Simulation summary

When a neutral N-site vacancy (site 1 of 8) in In6GaAlN8 (space group Pm, #6) (32-atom cell, μi = μi(pure element)) is calculated with HSE06 hybrid DFT (remark: doubtful: it includes the strain energy of another functional's geometry), the defect formation enthalpy ΔHf is 2.51 eV.
We ran DFT (PBEsol) on a neutral Al-on-Ni antisite defect (site 1 of 3) in CoNi3Al2 (space group P4mm, #99) (24-atom cell, μi = μi(pure element)) and found that its defect formation enthalpy ΔHf is -0.31 eV.
We ran r2SCAN meta-GGA on a neutral As-on-Be antisite defect in SrBeAsH (space group P4/nmm, #129) (32-atom cell, μi = μi(pure element)) and found that its defect formation enthalpy ΔHf is 3.51 eV.
We ran SevenNet-0 (machine-learned potential) on a neutral La-on-Sr antisite in Sr2LaSbO6 (space group P21/c) (40-atom cell, from the pure elements) and found that its defect formation enthalpy ΔHf is -1.04 eV.
We ran r2SCAN meta-GGA on a neutral Ge-site vacancy (next to 2 Ta and 8 Ti) in Ti4TaGe3 (space group I4/mcm, #140) (32-atom cell, μi = μi(pure element)) and found that its defect formation enthalpy ΔHf is 3.95 eV.
We ran DFT (PBEsol) on a neutral Si vacancy (next to 2 Ge and 2 Si) in SiGe (space group R3) (32-atom cell, Si-rich) and found that its defect formation enthalpy ΔHf is 1.22 eV.
When a neutral N-site vacancy (site 1 of 2) in Nb8CN3 (space group P-3m1, #164) (48-atom cell, μi = μi(pure element)) is calculated with HSE06 hybrid DFT (remark: doubtful: it includes the strain energy of another functional's geometry), the defect formation enthalpy ΔHf is 3.50 eV.
We ran PET-OMat-S (machine-learned potential) on a neutral Nb-on-Mo antisite in NbVMo8Si6 (space group C2) (32-atom cell, from the pure elements) and found that its defect formation enthalpy ΔHf is -0.36 eV.
We ran HSE06 hybrid DFT on a neutral Mg-on-Ni antisite defect in SrMg11Ni (space group C2/m, #12) (52-atom cell, μi = μi(pure element)) (remark: doubtful: it includes the strain energy of another functional's geometry) and found that its defect formation enthalpy ΔHf is 0.15 eV.
When a neutral C interstitial defect in Ni2H (space group P-3m1, #164) (Ni-rich environment, 27 atoms per supercell) is calculated with DFT (PBEsol), the defect formation enthalpy ΔHf is 0.24 eV.
We ran r²SCAN+SOC on a neutral N interstitial defect in Ba3In3Ga2 (space group P63/mmc, #194) (32-atom cell, μi = μi(pure element)) (remark: doubtful: it includes the strain energy of another functional's geometry) and found that its defect formation enthalpy ΔHf is -0.22 eV.
When neutral interstitial Ca in BaCaZnS3 (space group Cmcm, #63) (36-atom cell, μi = μi(pure element)) is calculated with DFT-LDA (remark: doubtful: it includes the strain energy of another functional's geometry), the defect formation enthalpy ΔHf is 0.56 eV.
We ran r2SCAN meta-GGA on a neutral Li interstitial defect in perovskite caesium calcium hydride (space group Pm-3m, #221) (40-atom cell, μi = μi(pure element)) (remark: doubtful) and found that its defect formation enthalpy ΔHf is 1.25 eV.
When a neutral Cu-site vacancy in Ti2CuAl (space group Pmmm, #47) (32-atom cell, μi = μi(pure element)) is calculated with r2SCAN meta-GGA, the defect formation enthalpy ΔHf is 2.01 eV.
We ran r2SCAN meta-GGA on a neutral S-site vacancy (site 3 of 5) in Pb7S5SeTe (space group Cm, #8) (42-atom cell, μi = μi(pure element)) and found that its defect formation enthalpy ΔHf is 2.49 eV.
When a neutral Pd-site vacancy (next to 3 Cu, 2 In and 7 Pd) in Pd4CuIn (space group C2/m, #12) (36-atom cell, μi = μi(pure element)) is calculated with HSE06 hybrid DFT (remark: doubtful: it includes the strain energy of another functional's geometry), the defect formation enthalpy ΔHf is 1.28 eV.
When a neutral Cu-on-W antisite defect in CaCuW2O8 (space group P-1, #2) (36-atom cell, μi = μi(pure element)) is calculated with HSE06 hybrid DFT (remark: doubtful: it includes the strain energy of another functional's geometry), the defect formation enthalpy ΔHf is 12.41 eV.
We ran SevenNet-l3i5 (machine-learned potential) on a neutral Sn-site vacancy (site 1 of 6) in Sn3Si2 (space group Cm, #8) (Si-rich environment, 30 atoms per supercell) and found that its defect formation enthalpy ΔHf is 0.96 eV.
We ran r²SCAN+D3(BJ)-ATM on a neutral Pt-site vacancy (site 1 of 4) in Ca2ScPt7P3 (space group I-4m2, #119) (26-atom cell, μi = μi(pure element)) (remark: doubtful: it includes the strain energy of another functional's geometry) and found that its defect formation enthalpy ΔHf is 2.41 eV.
We ran DFT (PBEsol) on a neutral Ba-site vacancy in BaSr2Ca4 (space group P3m1, #156) (28-atom cell, μi = μi(pure element)) and found that its defect formation enthalpy ΔHf is 0.96 eV.
When a neutral Hf-site vacancy (site 1 of 2) in CaHf3Pd12 (space group P4/mmm, #123) (32-atom cell, μi = μi(pure element)) is calculated with r2SCAN meta-GGA, the defect formation enthalpy ΔHf is 4.88 eV.
When neutral interstitial Bi in Y6CuBi2 (space group P31m, #157) (27-atom cell, μi = μi(pure element)) is calculated with r2SCAN meta-GGA, the defect formation enthalpy ΔHf is -0.02 eV.
When a neutral Sc-site vacancy in Sc2Ag3 (space group I4/mmm, #139) (Sc-rich environment, 25 atoms per supercell) is calculated with HSE06 hybrid DFT (remark: doubtful: it includes the strain energy of another functional's geometry), the defect formation enthalpy ΔHf is 2.22 eV.
We ran r2SCAN meta-GGA on a neutral S-on-Se antisite (site 2 of 3) in Cd5SSe3Te (space group Cm) (30-atom cell, from the pure elements) and found that its defect formation enthalpy ΔHf is -0.06 eV.
We ran r2SCAN meta-GGA on a neutral Pd-on-Cu antisite defect (site 2 of 2) in CaPd6Cu6 (space group C2/m, #12) (26-atom cell, μi = μi(pure element)) and found that its defect formation enthalpy ΔHf is 0.22 eV.
When a neutral O interstitial defect in Sc2C3N6 (space group C2/m, #12) (33-atom cell, μi = μi(pure element)) is calculated with r²SCAN+rVV10, the defect formation enthalpy ΔHf is 0.49 eV.
When a neutral Pt-site vacancy (site 1 of 3) in Sr2Pt4Zn3Ga (space group P-4m2, #115) (30-atom cell, μi = μi(pure element)) is calculated with DFT (PBEsol), the defect formation enthalpy ΔHf is 1.56 eV.
We ran HSE06 hybrid DFT on a neutral H interstitial in Hf2NiSi2 (space group C2/m) (30-atom cell, from the pure elements) (remark: doubtful: it includes the strain energy of another functional's geometry) and found that its defect formation enthalpy ΔHf is -0.32 eV.
We ran DFT (PBEsol) on a neutral Pd-on-Ga antisite defect in Pd4CuGaAs (space group P4/mmm, #123) (28-atom cell, μi = μi(pure element)) and found that its defect formation enthalpy ΔHf is 1.37 eV.
We ran PET-MAD-S 1.6 (machine-learned potential) on a neutral Si-site vacancy in TcSi (space group P213, #198) (Tc-rich environment, 32 atoms per supercell) and found that its defect formation enthalpy ΔHf is 1.65 eV.
We ran HSE06 hybrid DFT on a neutral Lu-on-Pb antisite defect in LuPb2SbO6 (space group C2/m, #12) (30-atom cell, μi = μi(pure element)) (remark: doubtful: it includes the strain energy of another functional's geometry) and found that its defect formation enthalpy ΔHf is -3.38 eV.
We ran rMS-RPBEl on a neutral Ga vacancy (next to 4 As) in InGa2N2As (space group P3m1) (48-atom cell, from the pure elements) (remark: doubtful: it includes the strain energy of another functional's geometry) and found that its defect formation enthalpy ΔHf is -0.50 eV.